hexagonal PtMg5 (space group P-62m) / r²SCAN / DOS at the Fermi level (SOC included): 0.37 per eV per atom / cohesive energy including spin-orbit coupling: 2.60 eV/atom
orthorhombic RuNbTi (space group Cmcm) / r²SCAN / volume-normalized absorption cross section of a small nanosphere in water (400–700 nm): 7.9 μm²/μm³ / volume-normalized absorption cross section of a small nanosphere in water (700–1350 nm): 3.2 μm²/μm³
monoclinic Zn6Au2Cu (space group C2/m) / r²SCAN / Cu 3d partial density of states at the Fermi level per eV per Cu atom: 0.067 / Au 5d partial density of states at the Fermi level per eV per Au atom: 0.047 / Zn 3d partial density of states at the Fermi level per eV per Zn atom: 0.005
tetragonal Al2Au2La (space group I4/mmm) / r²SCAN / optical reflectivity R at 450 nm: 49 % / optical reflectivity R at 550 nm: 57 % / optical reflectivity R at 633 nm: 57 % / optical reflectivity R at 650 nm: 57 %